DFT results

[LDA on r²SCAN+rVV10 geometries] free-standing HfO2 slab (parent phase: cubic Fm-3m, orientation: (111), cation layers: 5), with 2 × (O replaced by NH) on each face per 44 Å² cell (remark: not checked against measurements; the film left that phase as it relaxed, and what it became depends on the search): surface excess energy per unit area, averaged over the top and bottom surfaces and referenced to the crystal and free NH3 and H2O at 0 K = 1.878 J m-2, energy with respect to the bulk monoclinic (P21/c) phase and isolated NH3 and H2O molecules at 0 K = 681.6 meV per cation